amorphous Al2O3 film on amorphous SiO2, O atom (bonded to 2 Si at 1.61 to 1.62 Å with an angle of 150°; 2.3 Å from the defect's centre; 6.5 Å into the amorphous SiO2 from the interface) at an O vacancy (charge +1; spin moment 1 μB; 5.9 Å into the amorphous SiO2 from the interface) in a stack; HSE06 ΔSCF (remark: atoms' shifts narrowly missed their lab check; one small model of the interface; the mean of any spin-split line; includes this model's interface dipole); O 1s core-level shift with respect to the mean binding energy in the interior of a-Al2O3 without the defect 1.39 eV
amorphous InGaO_x (In/Ga = 1/2), O atom (of those within 4 Å) whose 1s level changes most at an O vacancy (charge 0); LAK ΔSCF on r²SCAN geometries (remark: not checked against measurements; a learned potential made the glass; some sites include a lasting rearrangement of the glass); mean O 1s core-level binding-energy shift over 9 sites (relative to the O mean in the defect-free film) -0.21 eV; O 1s core-level binding energy shift relative to the O average in the defect-free film (minimum over 9 sites) -1.08 eV; O 1s BE shift vs. the defect-free film's O mean (highest of 9 sites) 0.59 eV; intersite spread in the chemical shift of the O 1s photoelectron binding energy (1σ, 9 sites) 0.48 eV; mean core-level binding-energy shift ΔEB of O 1s (3 sites bonded to 2 In and 1 Ga, zero at the O average of the defect-free film) -0.61 eV; mean core-level binding-energy shift ΔEB of O 1s (3 sites bonded to 1 In and 2 Ga, zero at the O average of the defect-free film) -0.16 eV
amorphous InGaZnO_x (In/Ga/Zn molar ratio 2/1/1), O atom (neighbours Ga at 1.91 Å (which has 4 O), Zn at 1.96 Å (4 O), In at 2.24 Å (6 O), In at 2.33 Å (6 O); 2.3 Å from the defect) at an O vacancy (charge +2; the missing O was bonded to 1 In and 2 Ga; nearest metals In at 2.0 Å, Ga at 2.6 Å, Ga at 2.7 Å, Zn at 3.1 Å and Zn at 3.3 Å); HSE06 ΔSCF on r²SCAN geometries (remark: not checked against measurements; a learned potential made the glass; without the cell's charged background, about 0.2 eV higher per unit of positive charge); O 1s core-level shift (CLS) from the mean O binding energy in the pristine film 0.54 eV
amorphous InGaZnO_x (In/Ga/Zn molar ratio 1/3/6), hydroxyl's O at an O vacancy holding two H (charge +2); r²SCAN ΔSCF (remark: a learned potential made the glass; without the cell's charged background, about 0.2 eV higher per unit of positive charge; some sites aren't minima in HSE06; some sites include a lasting rearrangement of the glass); mean O 1s core-level binding-energy shift over 4 sites (relative to the O mean in the defect-free film) 1.37 eV; O 1s core-level binding energy shift relative to the O average in the defect-free film (minimum over 4 sites) 1.00 eV; O 1s BE shift vs. the defect-free film's O mean (highest of 4 sites) 1.89 eV
low-density a-InGaZnO4 (ρ = 5.24 g/cm³), hydroxyl's O at interstitial H (charge +1); HSE06 ΔSCF on r²SCAN geometries (remark: a learned potential made the glass; without the cell's charged background, about 0.2 eV higher per unit of positive charge; some sites aren't minima in HSE06; some sites include a lasting rearrangement of the glass); mean core-level binding-energy shift ΔEB of O 1s (3 sites bonded to 1 In and 1 Ga, zero at the O average of the defect-free film) 1.68 eV; mean O 1s core-level binding-energy shift over the 3 sites bonded to 1 In, 1 Ga and 1 Zn (relative to the O mean in the defect-free film) 2.05 eV; mean core-level binding-energy shift ΔEB of O 1s (3 sites bonded to 1 In and 2 Zn, zero at the O average of the defect-free film) 2.12 eV
amorphous HfO2 with a surface OH density of 6.7 nm⁻², O atom (bonded to H and C, and to Hf of the surface; donating an H bond to O) of intact adsorbed hexafluoroacetylacetone (enol), adsorbate coverage of 0.84 per nm²; r²SCAN ΔSCF on r²SCAN+rVV10 geometries (remark: not checked against measurements; one small patch, and a learned potential made the glass; at best metastable, as a reacted form is lower; a bond of the surface opens); core-level O 1s binding-energy shift (relative to O bonded to H and C in gaseous Hhfac) -2.32 eV; initial-state part of the O 1s shift (relative to O bonded to H and C in gaseous Hhfac) -1.07 eV; final-state (screening) part of the O 1s shift (relative to O bonded to H and C in gaseous Hhfac) -1.25 eV
monoclinic HfO2(001) on amorphous SiO2, O atom (bonded to 1 Si at 1.71 Å and 2 Hf at 2.10 to 2.12 Å; 2.1 Å from the defect's centre; 0.5 Å into the monoclinic HfO2 from the interface) at an O vacancy (charge +2; 2.6 Å into the monoclinic HfO2 from the interface) in a stack; PBEsol ΔSCF on HSE06 geometries (remark: atoms' shifts narrowly missed their lab check; one small model of the interface); shift in the oxygen 1s binding energy from its average in the interior of the monoclinic HfO2 in the structure without the defect 1.66 eV; initial-state part of the O 1s XPS chemical shift, measured from the mean line position within the monoclinic HfO2 with the defect absent 1.08 eV; O 1s core-level shift due to final-state effects, taking as reference the mean line inside the defect-free monoclinic HfO2 layer 0.58 eV
bixbyite In2O3 (space group Ia-3), H at an interstitial site adjacent to a missing In atom (H_{i}–v_{In}), charge -2, on the In site with 6 O at 2.13 to 2.23 Å, atom: O with 3 In at 2.05 to 2.12 Å, 2.4 Å from the defect; PBEsol ΔSCF on r²SCAN geometries (remark: such values missed their lab check); binding-energy shift of the O 1s photoemission peak from its position in the defect-free material -1.39 eV
amorphous InZnO_x (In/Zn = 1/3), O atom (neighbours Zn at 1.99 Å (which has 4 O), Zn at 2.04 Å (5 O), Zn at 2.05 Å (5 O), In at 2.14 Å (5 O); 3.56 Å from the defect) at an O vacancy (charge 0; the missing O was bonded to 2 In and 2 Zn; nearest metals In at 1.7 Å, Zn at 2.3 Å, In at 2.5 Å, Zn at 2.6 Å and Zn at 3.1 Å); HSE06 ΔSCF on r²SCAN geometries (remark: not checked against measurements; a learned potential made the glass; it may ionize in a larger cell; includes a lasting rearrangement of the glass); O 1s core-level shift (CLS) from the mean O binding energy in the pristine film -0.24 eV
amorphous InGaZnO_x (In/Ga/Zn molar ratio 1/2/1), O atom (of a hydroxyl; neighbours Ga at 1.95 Å (which has 3 O), In at 2.14 Å (6 O); H at 1.008 Å; 1.01 Å from the defect) at interstitial H (charge -1; as a hydroxyl; nearest metals Ga at 2.4 Å, In at 2.5 Å, Ga at 2.8 Å, Ga at 2.9 Å and In at 3.0 Å); LAK ΔSCF on r²SCAN geometries (remark: a learned potential made the glass; it may ionize in a larger cell; metals trap two of the electrons, and in HSE06 such forms are almost never as stable as charge +1; includes a lasting rearrangement of the glass; without the cell's charged background, about 0.2 eV higher per unit of positive charge); O 1s core-level shift (CLS) from the mean O binding energy in the pristine film 0.78 eV
wurtzite ZnO (space group P63mc), Ag on Zn's site next to a vacancy of O, charge +1, atom: O with 3 Zn at 1.93 to 1.94 Å and 1 Ag at 2.28 Å, 2.3 Å from the defect; HSE06 ΔSCF on r²SCAN geometries (remark: such values missed their lab check); binding-energy shift of the O 1s photoemission peak from its position in the defect-free material -0.26 eV
H/Si0.5Ge0.5(100)-(2×1) with two H per dimer, one on each atom, O atom (in Cl2HMoO; bonded to Mo) of reacted MoO2Cl2 (split into Cl2HMoO (with H from the slab, on Ge) and O (on Si)), adsorbate coverage of 0.82 per nm²; HSE06 ΔSCF on r²SCAN+rVV10 geometries (remark: not checked against measurements; one random arrangement of the alloy; other products may be lower; less sure, as electrons probably drifted into a level that the hole pulls down); O 1s core-level shift (CLS) from the line of O bound to Mo in gas-phase MoO2Cl2 -2.36 eV
monoclinic hafnium zirconium oxide HfZrO4 (space group Pc), missing O atom adjacent to a substitutional Mg impurity at the Hf site (v_{O}–Mg_{Hf}), polar orthorhombic phase, Hf and Zr in alternate (001) planes, charge 0, on the O site with 2 Hf at 2.04 to 2.13 Å and 1 Zr at 2.17 Å, atom: O with 2 Zr at 2.09 to 2.22 Å, 1 Mg at 2.12 Å and 1 Hf at 2.15 Å, 2.1 Å from the defect; HSE06 ΔSCF on r²SCAN geometries (remark: such values missed their lab check); ΔEB(O 1s) relative to the same site in the perfect lattice -0.47 eV; O 1s XPS chemical shift vs. the mean of all oxygen sites in the defect-free crystal -0.23 eV
clean CoSi2(111) surface with Si–Co–Si trilayer termination, O atom (in OH; bonded to H, and to Si of the surface; accepting an H bond from O) of reacted H2O2 (split into OH (on Si) and OH (on Co and Si)), adsorbate coverage of 0.91 per nm²; RPBE ΔSCF on r²SCAN+rVV10 geometries (remark: not checked against measurements; other products may be lower); O 1s core-level shift relative to O bonded to H and O in gas-phase H2O2 (adsorbate-free surface's work function added) -4.21 eV
amorphous Al2O3 film on amorphous InGaZnO4, O atom (bonded to 4 Al at 1.77 to 2.11 Å; 4.1 Å from the defect's centre; 4.5 Å into the amorphous Al2O3 from the interface) at an O vacancy (charge +2; 0.4 Å into the amorphous Al2O3 from the interface) in a stack; HSE06 ΔSCF (remark: atoms' shifts narrowly missed their lab check; one small model of the interface; includes a wider rearrangement of the stack; atoms move off their sites; the band offset between the layers probably has the wrong sign); O 1s core-level shift with respect to the mean binding energy in the interior of a-InGaZnO4 without the defect 1.31 eV
Ru(0001)/amorphous HfO2/Ru(0001) stack, O atom (bonded to 2 Hf at 1.96 to 2.03 Å with an angle of 112°; 4.9 Å into the amorphous HfO2 from the electrode's outer plane) in a stack; LAK ΔSCF on r²SCAN geometries (remark: atoms' shifts narrowly missed their lab check; one small model of the interface; the stack has a lower, rebuilt form; the shift's zero is unsure by a few tenths of an eV); O 1s peak shift toward higher binding energy from the average position in a-HfO2 at 3 to 5.5 Å from the metal surface -0.90 eV
amorphous Al2O3 with a surface OH density of 7.2 nm⁻², O atom (in a molecule with no bond to the surface; bonded to H and O; accepting an H bond from O, donating an H bond to O; one of 2 alike) of intact adsorbed H2O2, adsorbate coverage of 0.90 per nm²; PBEsol ΔSCF on r²SCAN+rVV10 geometries (remark: not checked against measurements; one small patch, and a learned potential made the glass; the surface is metastable, as it has a lower form; less sure, as electrons probably drifted into a level that the hole pulls down); ΔBE(O 1s) vs. O bonded to H and O in H2O2(g) -2.40 eV
monoclinic HfO2(001) between Ti3AlC(001) electrodes, O atom (bonded to 3 Hf at 2.06 to 2.22 Å; 3.0 Å from the defect's centre; 3.2 Å into the monoclinic HfO2(001) from the electrode's outer plane) at interstitial O (2.1 Å into the monoclinic HfO2(001) from the electrode's outer plane) in a stack; LAK ΔSCF on r²SCAN geometries (remark: atoms' shifts narrowly missed their lab check; one small model of the interface; includes a wider rearrangement of the stack; the stack's own moments are left out; the shift's zero is unsure by a few tenths of an eV); O 1s binding energy shift referenced to the average in defect-free monoclinic HfO2(001) at 3–5.5 Å from the metal -0.44 eV
amorphous GaZnO_x (Ga/Zn = 1/2), O atom (neighbours Ga at 1.86 Å (which has 4 O), Zn at 2.02 Å (4 O), Zn at 2.12 Å (4 O), Ga at 2.17 Å (4 O); 2.31 Å from the defect) at interstitial H (charge -1; as H on metal; nearest metals Ga at 1.6 Å, Zn at 1.8 Å, Zn at 2.8 Å, Ga at 2.9 Å and Ga at 2.9 Å); HSE06 ΔSCF on r²SCAN geometries (remark: not checked against measurements; a learned potential made the glass; usually not the lowest form at this charge; without the cell's charged background, about 0.2 eV higher per unit of positive charge); O 1s core-level shift (CLS) from the mean O binding energy in the pristine film -0.02 eV
bare, unpassivated NiSi(010) (space group No. 62, Pnma setting, b shortest), O atom (in Cl3OW; bonded to W, and to Si of the surface) of reacted WOCl4 (split into Cl3OW (on Ni and Si) and Cl (on Si)), adsorbate coverage of 0.89 per nm²; PBEsol ΔSCF on r²SCAN+rVV10 geometries (remark: not checked against measurements; the thin slab distorts; the surface is metastable, as it has a lower form; other products may be lower); O 1s core-electron binding energy shift (ΔCEBE) relative to O bound to W in an isolated WOCl4 molecule once the adsorbate-free substrate's work function is added -3.25 eV
amorphous HfO2 on amorphous Al2O3, O atom (bonded to 1 Al at 1.77 Å and 2 Hf at 2.05 to 2.57 Å; 1.6 Å from the defect's centre; 0.5 Å into the amorphous HfO2 from the interface) at an O vacancy (charge +2; 1.0 Å into the amorphous Al2O3 from the interface) in a stack; PBEsol ΔSCF on HSE06 geometries (remark: atoms' shifts narrowly missed their lab check; one small model of the interface; includes a wider rearrangement of the stack); O 1s core-level shift with respect to the mean binding energy in the interior of a-HfO2 without the defect 0.49 eV; initial-state part of ΔEB(O 1s) w.r.t. the mean EB of interior sites in amorphous HfO2 with the defect absent 0.22 eV; screening contribution to the O 1s binding-energy shift with respect to the average inside the a-HfO2 without the defect 0.27 eV
amorphous In-Ga-Zn oxide (In:Ga:Zn = 5:1:6), O atom (neighbours Ga at 1.92 Å (which has 5 O), In at 2.25 Å (5 O), In at 2.27 Å (5 O), In at 2.43 Å (6 O), In at 2.51 Å (6 O); 2.55 Å from the defect) at interstitial H (charge -1; as H on metal; nearest metals In at 2.1 Å, In at 2.2 Å, In at 2.2 Å, In at 2.9 Å and Zn at 2.9 Å); HSE06 ΔSCF on r²SCAN geometries (remark: not checked against measurements; a learned potential made the glass; usually not the lowest form at this charge; without the cell's charged background, about 0.2 eV higher per unit of positive charge); O 1s core-level shift (CLS) from the mean O binding energy in the pristine film -0.24 eV
diamond cubic Si (space group Fd-3m), O at an interstitial site adjacent to C at a substitutional site (O_{i}–C_{Si}), charge 0, atom: O with 2 Si at 1.61 to 1.63 Å, part of the defect; HSE06 ΔSCF on r²SCAN geometries (remark: such values missed their lab check; one k-point can split like atoms by about 0.3 eV); O 1s core-level binding energy shift relative to interstitial O in charge state 0 0.17 eV
amorphous InGaZnO_x (In/Ga/Zn molar ratio 1/3/2), O atom (neighbours Ga at 1.82 Å (which has 4 O), Zn at 1.87 Å (4 O), Ga at 1.88 Å (3 O); 3.06 Å from the defect) at an O vacancy (charge 0; the missing O was bonded to 3 Ga; nearest metals Ga at 1.4 Å, Ga at 1.7 Å, Ga at 1.9 Å, Zn at 3.5 Å and Zn at 3.5 Å); HSE06 ΔSCF on r²SCAN geometries (remark: not checked against measurements; a learned potential made the glass); O 1s core-level shift (CLS) from the mean O binding energy in the pristine film -0.22 eV